According to G0W0@ωB97X-D3(BJ)//ωB97X-D3(BJ), gaseous HNC (name: hydrogen isocyanide) (remark: not checked against measurements) has a binding energy of occupied level 3, counted from the highest, with levels of like energy grouped of 22.4 eV and a binding energy of occupied level 4, counted from the highest, with levels of like energy grouped of 29.4 eV.